{"compound": "InGe6Te8", "space_group": "R-3", "system": "compare: mixture", "method": "LDA against the same mixture relaxed again", "ΔE_LDA vs. competing-phase mixture [meV atom⁻¹]": 82}
{"compound": "Y₂Ge", "space_group": "P6̄2m", "system": "compare: mixture", "method": "LDA against the same mixture relaxed again", "ΔE_LDA vs. competing-phase mixture [meV atom⁻¹]": 80}
{"compound": "Zr₃Cd₃O", "space_group": "Fd3̄m", "system": "compare: mixture", "method": "LDA against the same mixture relaxed again", "ΔE_LDA vs. competing-phase mixture [meV atom⁻¹]": 24}
{"compound": "LaAg₂Bi₂", "space_group": "Cmcm", "system": "compare: mixture", "method": "LDA against the same mixture relaxed again", "ΔE_LDA vs. competing-phase mixture [meV atom⁻¹]": 29}
{"compound": "Hf₃Co₂Si₃", "space_group": "Cmcm", "system": "compare: mixture", "method": "LDA against the same mixture relaxed again", "ΔE_LDA vs. competing-phase mixture [meV atom⁻¹]": 9}
{"compound": "Hf4TaN4", "space_group": "I4/m", "system": "compare: mixture", "method": "LDA against the same mixture relaxed again", "ΔE_LDA vs. competing-phase mixture [meV atom⁻¹]": 46}
{"compound": "CaIrCu", "space_group": "Imma", "system": "compare: mixture", "method": "LDA against the same mixture relaxed again", "ΔE_LDA vs. competing-phase mixture [meV atom⁻¹]": 2}
{"compound": "PrNb₂Ir₂", "space_group": "I4/mmm", "system": "compare: mixture", "method": "LDA against the same mixture relaxed again", "ΔE_LDA vs. competing-phase mixture [meV atom⁻¹]": 22}
{"compound": "ScNi₂Al", "space_group": "Fm3̄m", "system": "compare: mixture", "method": "LDA against the same mixture relaxed again", "ΔE_LDA vs. competing-phase mixture [meV atom⁻¹]": -10}
{"compound": "Zr₄CN₃", "space_group": "R3̄m", "system": "compare: mixture", "method": "LDA against the same mixture relaxed again", "ΔE_LDA vs. competing-phase mixture [meV atom⁻¹]": 10}
{"compound": "Zr6CoGa2", "space_group": "P-62m", "system": "compare: mixture", "method": "LDA against the same mixture relaxed again", "ΔE_LDA vs. competing-phase mixture [meV atom⁻¹]": -38}
{"compound": "Pd₅Cd₂Tl", "space_group": "I4/mmm", "system": "compare: mixture", "method": "LDA against the same mixture relaxed again", "ΔE_LDA vs. competing-phase mixture [meV atom⁻¹]": 6}
{"compound": "V₄SiC₂", "space_group": "Cmcm", "system": "compare: mixture", "method": "LDA against the same mixture relaxed again", "ΔE_LDA vs. competing-phase mixture [meV atom⁻¹]": 53}
{"compound": "LaZnC", "space_group": "C2/m", "system": "compare: mixture", "method": "LDA against the same mixture relaxed again", "ΔE_LDA vs. competing-phase mixture [meV atom⁻¹]": 19}
{"compound": "Sc₃RhSi₃", "space_group": "Pnma", "system": "compare: mixture", "method": "LDA against the same mixture relaxed again", "ΔE_LDA vs. competing-phase mixture [meV atom⁻¹]": -10}
{"compound": "Ba₃Ga₃N₅", "space_group": "C2/c", "system": "compare: mixture", "method": "LDA against the same mixture relaxed again", "ΔE_LDA vs. competing-phase mixture [meV atom⁻¹]": 14}
{"compound": "Sc₈CN₃", "space_group": "R3̄m", "system": "compare: mixture", "method": "LDA against the same mixture relaxed again", "ΔE_LDA vs. competing-phase mixture [meV atom⁻¹]": 3}
{"compound": "TiTaRu₂", "space_group": "Fm3̄m", "system": "compare: mixture", "method": "LDA against the same mixture relaxed again", "ΔE_LDA vs. competing-phase mixture [meV atom⁻¹]": 27}
{"compound": "Sr₄Pd₅Zn₃", "space_group": "P6̄m2", "system": "compare: mixture", "method": "LDA against the same mixture relaxed again", "ΔE_LDA vs. competing-phase mixture [meV atom⁻¹]": 92}
{"compound": "Y₂CoSn₆", "space_group": "Cmmm", "system": "compare: mixture", "method": "LDA against the same mixture relaxed again", "ΔE_LDA vs. competing-phase mixture [meV atom⁻¹]": -37}
{"compound": "pyrochlore Cd₂Nb₂O₇", "system": "compare: mixture", "method": "LDA against the same mixture relaxed again", "ΔE_LDA vs. competing-phase mixture [meV atom⁻¹]": 17}
{"compound": "CaCu6Ge2", "space_group": "P4/mmm", "system": "compare: mixture", "method": "LDA against the same mixture relaxed again", "ΔE_LDA vs. competing-phase mixture [meV atom⁻¹]": 52}
{"compound": "Cu₂GeTe₃", "space_group": "Imm2", "system": "compare: mixture", "method": "LDA against the same mixture relaxed again", "ΔE_LDA vs. competing-phase mixture [meV atom⁻¹]": 19}